Calculated properties

| Compound | Symmetry | Theory | ρ(300 K) [μΩ cm] |
|---|---|---|---|
| ZrWSi | Ima2 | GGA-PBEsol | 44.4 |